Simulation summary

- TiNbRu4Al2 (#123), gallium replacing aluminum (Ga(Al)) (site 1 of 2), 1 in 8: PET-OMat-S (machine-learned potential) substitutional energy 0.59 eV
- NbMoS2Se2 (#156), antimony replacing molybdenum (Sb(Mo)), 1 in 4: DFT (PBE) (remark: doubtful: it includes the strain energy of another functional's geometry) substitutional energy 4.39 eV
- pyrite-type NiS2 (#205), tin replacing nickel (Sn(Ni)), 1 in 8: PET-OMat-S (machine-learned potential) substitutional energy 1.24 eV
- Ag3Cu3AlSn (Pm), Pd substituting for Cu (site 1 of 3), 1 in 12: DFT (PBEsol) (remark: doubtful: it includes the strain energy of another functional's geometry) substitutional energy -0.85 eV
- luzonite-type InGa3As4, magnesium replacing indium (Mg(In)), 1 in 4: PET-MAD-S 1.6+D3(BJ) (machine-learned potential) substitutional energy -0.11 eV
- SnGeSb2Te5 (#8), bromine replacing tellurium (Br(Te)) (site 2 of 5), 1 in 20: PET-OMat-S (machine-learned potential) substitutional energy -0.88 eV
- NbMo3S8 (#25), bismuth replacing molybdenum (Bi(Mo)) (site 1 of 3), 1 in 6: r2SCAN+D3(BJ) substitutional energy 5.85 eV
- Mo2S3Se (#160), vanadium replacing molybdenum (next to 6 S), 1 in 8: DFT (LDA) (remark: doubtful: it includes the strain energy of another functional's geometry) substitutional energy -0.28 eV
- Cd2HgSTe2 (P3m1), As substituting for Te (next to 1 Cd and 3 Hg), 1 in 8: DFT (r2SCAN) substitutional energy 0.92 eV
- TiTaCN (#160), oxygen replacing nitrogen (O(N)), 1 in 7: DFT (PBE) (remark: doubtful: it includes the strain energy of another functional's geometry) substitutional energy -1.33 eV
- Cs2SnBr2I4 (I4/mmm), Te substituting for Br, 1 in 8: DFT (LDA) substitutional energy 2.43 eV
- Co (#225), zinc substitutional (Zn(Co)), 1 in 27: SevenNet-l3i5 (machine-learned potential) substitutional energy -0.34 eV
- BPS4 (I-4), Hg substituting for B, 1 in 5: PET-OMat-S (machine-learned potential) substitutional energy 1.86 eV
- HfSiC2 (#1), nitrogen replacing carbon (N(C)) (site 6 of 8), 1 in 16: PET-OMat-S (machine-learned potential) substitutional energy -2.39 eV
- In2Ga2Se3Te (#156), iodine replacing selenium (I(Se)) (site 3 of 3), 1 in 12: PET-OMAD-S+D3(BJ) (machine-learned potential) substitutional energy 0.39 eV
- Ge5HfN8 (#6), sulfur replacing nitrogen (S(N)) (site 1 of 8), 1 in 16: DFT (PBE) substitutional energy 1.75 eV